First-principles data

formula & space group & case & method & remark & result \\
\hline
MoIr3 & Cmcm & - & DFT (LDA) & - & DOS within ~0.4 eV of EF 0.623 states/eV per atom \\
Mg2LaTaO6 & R-3 & at a pressure of 10 GPa & DD-RSH-CAM & - & calculated direct gap Eg,dir 7.212 eV; median optical excitation energy 12.09 eV \\
Pd6AuCu & P4/mmm & -1.2% uniaxial strain along [001] & DFT-r2SCAN & doubtful & DOS within ~0.2 eV of EF 0.969 states/eV per atom \\
ZrGeO4 & P-4m2 & - & HSE06@PBE & - & calculated direct gap Eg,dir 2.610 eV \\
Ti4InSiC2 & P-6m2 & - & DFT-PBEsol & - & compression modulus 156 GPa \\
BaSb4O6 & P4/mmm & - & vdW-DF3-opt2 & - & average volume per atom 16.3 Å³/atom \\
In7NAs6 & R3m & (0001)-plane biaxial strain: -0.8% & DFT-r2SCAN & - & unit-cell edge length a 4.185 Å; cell parameter along the c axis 72.74 Å; crystal density 5.723 g/cm^3; mean nearest-neighbor separation 2.529 Å; shortest N nearest-neighbour distance 2.168 Å; largest N–ligand distance in the first coordination shell 2.168 Å \\
Sr2SnI6 & R-3m & - & HSE06+D3 & - & unit-cell edge length a 4.710 Å; cell parameter along the c axis 64.41 Å; crystal density 4.249 g/cm^3; mean nearest-neighbor separation 3.258 Å; shortest I nearest-neighbour distance 3.221 Å; largest I–ligand distance in the first coordination shell 3.276 Å \\
Pb2SnZnSe4 & P4/mmm & - & rSCAN & - & average volume per atom 26.7 Å³/atom \\
CdTlSbS & R3m & - & BLYP & without LO-TO splitting & top zone-centre optical mode 204 cm⁻¹ \\
Li2Y2SiS6 & Cc & - & DFT-r2SCAN & - & me* 1.11 m_e \\
GdPd2Si2 & I4/mmm & - & PBEsol+SOC & - & DOS within ~0.2 eV of EF 0.558 states/eV per atom; largest local spin magnetic moment μ_spin 6.758 Bohr magnetons; largest single-atom μ_orb (magnitude) 0.045 Bohr magnetons \\
Mg2SnTe4 & I-42m & - & GW (G0W0 from PBE) & - & calculated direct gap Eg,dir 2.288 eV \\
ordered AgBS0.5Se1.5 & P1 & P1 site ordering, fraction of unlike pairs = 50% & DFT-PBEsol & - & me* 0.35 m_e \\
cubic double perovskite Sr2AlTaO6 & - & (110)-plane biaxial strain: +1.5% & DFT-PBEsol & doubtful: two programs disagree under PBEsol & extinction coefficient κ (λ = 193 nm) 0.673 \\
rhombohedral BiAlO3 & R3c & - & PET-MAD-S 1.6 (machine-learned potential) & - & average volume per atom 11.1 Å³/atom \\